TiCo2Al3 (P-3m1) by DFT-PBE → net magnetization 0.18 μB per atom
Fe3Co2Ni7 (Pmm2) by DFT-PBEsol → net magnetization 1.31 μB per atom
Ba2SrIrO6 (Fm-3m) by DFT-r2SCAN (remark: not the ground state) → net magnetization 0.30 μB per atom
monoclinic CoLi3Mn4O8 (C2/m, #12) by DFT-r2SCAN → net magnetization 0.26 μB per atom
TiV3O8 (P2/m), at 15 GPa by vdW-DF-C09 → net magnetization 0.25 μB per atom
Nd2NiO4 (I4/mmm) by DFT-PBE → net magnetization 0.82 μB per atom
NbReSSe3 (P3m1) by DFT-r2SCAN → net magnetization 0.01 μB per atom
hexagonal Cl3FeRb (P63/mmc, #194), +1% biaxial strain in the (0001) plane by DFT-r2SCAN → net magnetization 0.80 μB per atom
κ-AlCFe3 by DFT-r2SCAN → net magnetization 1.02 μB per atom
barium monoferrite (BaFe2S4) (I4/m), +2.4% biaxial strain in the (001) plane, other dimensions held by AM05 → net magnetization 0.00 μB per atom
orthorhombic FeMo2 (Fmmm, #69), +3% uniaxial strain along [001] by DFT-PBE (remark: doubtful) → net magnetization 0.72 μB per atom
tetragonal MnNi9Pt2 (P4/mmm, #123) by WC → net magnetization 0.79 μB per atom